* beta-hafnium molybdate in C2/c, -1.5% uniaxial strain along [100]: PBEsol strain energy E_s 0.832 meV atom⁻¹, σ_uniaxial (tensile > 0) -1.323 GPa